Calculated properties

formula, symmetry, theory, result
CdBe2Se3, Fdd2, r2SCAN+rVV10, crystallographic density Dx 5.00 g/cm^3; decomposition energy (negative if stable) 46 meV/atom; energy of cohesion 3.69 eV atom⁻¹
MoNi8, I4/mmm, r2SCAN+rVV10, crystallographic density Dx 9.64 g/cm^3; decomposition energy (negative if stable) 28 meV/atom; energy of cohesion 5.03 eV atom⁻¹; Fermi-level density of states 1.05 per eV per atom
Gd2H4S, R-3m, DFT-r2SCAN, crystallographic density Dx 6.73 g/cm^3; decomposition energy (negative if stable) -23 meV/atom; energy of cohesion 4.06 eV atom⁻¹
Sc2TiIr5B2, P4/mbm, DFT-r2SCAN, crystallographic density Dx 13.67 g/cm^3; decomposition energy (negative if stable) -30 meV/atom; energy of cohesion 7.05 eV atom⁻¹; Fermi-level density of states 0.24 per eV per atom
SmAg2Ge2, I4/mmm, DFT-r2SCAN, crystallographic density Dx 8.51 g/cm^3; decomposition energy (negative if stable) -1 meV/atom; Fermi-level density of states 0.20 per eV per atom
BaZnIn6, P4/mmm, DFT-r2SCAN, crystallographic density Dx 6.69 g/cm^3; decomposition energy (negative if stable) 7 meV/atom; energy of cohesion 2.56 eV atom⁻¹; Fermi-level density of states 0.28 per eV per atom
Na2CuAs, Cmcm, r2SCAN+rVV10, crystallographic density Dx 3.76 g/cm^3; decomposition energy (negative if stable) -28 meV/atom; energy of cohesion 2.81 eV atom⁻¹
MgZrGa2, P4/mmm, DFT-r2SCAN, crystallographic density Dx 5.94 g/cm^3; decomposition energy (negative if stable) 5 meV/atom; energy of cohesion 3.75 eV atom⁻¹; Fermi-level density of states 0.27 per eV per atom